Simulation summary

gas-phase reaction Zn(acac)2(OMe2) → Zn(acac)2 + Me2O, acac: acetylacetonato | ωB97M(2)//PBE0-D3(BJ) (remark: not checked against measurements; a ligand is only loosely held) | bond dissociation energy at 298 K (as an enthalpy) 24.5 kJ mol⁻¹
amorphous indium gallium oxide with an atomic In:Ga ratio of 1:1, O atom (bonded to 2 In and 1 Ga; 3.50 Å from the defect) at an O vacancy (charge 0; the missing O was bonded to 3 In; nearest metals In at 1.7 Å, In at 1.9 Å, In at 2.6 Å, Ga at 3.4 Å and Ga at 3.5 Å) | LAK on r2SCAN geometries (remark: such values missed their lab check; a learned potential made the glass) | ¹⁷O quadrupolar coupling constant C_Q 4.01 MHz